Simulation summary

Formula & Space group & System & Method & Electronic DOS in a window of about ±0.4 eV centered on the Fermi energy [states/eV per atom] \\
\hline
Mg2Hf2Pt3 & R-3m, No. 166 & zirconium substituting for hafnium (ZrHf), sublattice concentration 1/8 & PBEsol & 0.471 \\
MoSi3C4 & Pmm2, No. 25 & neutral molybdenum vacancy (VMo), 32-atom supercell & LDA & 0.283 \\